Computed values

formula & space group & system & theory & remark & substitution energy [eV] \\
\hline
rhombohedral Al$_{2}$InO$_{6}$Sc & R3 & Y incorporated on the Sc sublattice, 1 in 4 & DFT (PBE) & - & 0.04 \\
beta-TaNO & P21/c & C substituting for N, 1 in 8 & PET-OMat-S+D3(BJ) (machine-learned potential) & - & 3.70 \\
trigonal C$_{2}$HfSi & P3m1 & N incorporated on the C sublattice (next to 1 Hf and 3 Si), 1 in 18 & DFT (PBEsol) & doubtful & -1.04 \\
Hf2SSeTe2 & P3m1 & La substituting for Hf (site 2 of 4), 1 in 12 & DFT (PBE) & doubtful: it includes the strain energy of another functional's geometry & 0.34 \\